ωB97X-D3(BJ) run on intermediate along the protonolysis pathway PtF6(g) + HI(g) → PtF5I(g) + HF(g), triplet, whose only reacting bonds are the old Pt-F and the new H-F finished: Pt-F distance (bond that the reaction breaks) = 2.12 Å, Pt-F Mayer bond order (bond that the reaction breaks) = 0.33, H-I distance (bond that the reaction breaks) = 5.16 Å, H-I Mayer bond order (bond that the reaction breaks) = 0.00, Pt-I distance (bond that the reaction forms) = 3.40 Å, Pt-I Mayer bond order (bond that the reaction forms) = 0.00
ωB97X-D3(BJ) run on post-reactive complex for PtHF5 + AlH3 → PtH2F4 + AlH2F (ligand exchange, gas phase), spin multiplicity 3 finished: Pt-F distance (bond that the reaction breaks) = 3.42 Å, Pt-F Mayer bond order (bond that the reaction breaks) = 0.00, Al-H distance (bond that the reaction breaks) = 2.44 Å, Al-H Mayer bond order (bond that the reaction breaks) = 0.00, Pt-H distance (bond that the reaction forms) = 2.63 Å, Pt-H Mayer bond order (bond that the reaction forms) = 0.00